formula & space group & case & theory & remark & Se 3d core-level binding energy shift from the defect-free crystal [eV] \\
\hline
2H-tungsten diselenide & P6$_{3}$/mmc, no. 194 & selenium–tungsten divacancy (Vac$_{\mathrm{Se}}$–Vac$_{\mathrm{W}}$), 2H polytype, at the measured lattice, charge 0, atom: Se with 3 W at 2.45 to 2.56 Å, 3.2 Å from the defect & HSE06 ΔSCF on r2SCAN geometries & such values missed their lab check, which had only other elements & 0.24 \\